Task: estimate the r²SCAN on HSE06 geometries result for F$_{\mathrm{C}}$-C$_{\mathrm{Si}}$ in 4H-SiC in P6$_3$mc (4H polytype, Si(h) and C(k) sites, q = +2, S = 1/2, symmetry ~Cs).
Answer: combined contribution of all carbon atoms to the net spin magnetisation 0.67 electrons, combined contribution of all fluorine atoms to the net spin magnetisation 0.03 electrons and combined contribution of all silicon atoms to the net spin magnetisation 0.30 electrons

Q: What does r²SCAN on HSE06 geometries give for Ga$_{\mathrm{C}}$ in C in Fd$\bar{3}$m (q = 0, S = 1/2, approximately C_3v symmetry)?
A: The combined contribution of all carbon atoms to the net spin magnetisation is 0.93 electrons and the combined contribution of all gallium atoms to the net spin magnetisation is 0.07 electrons.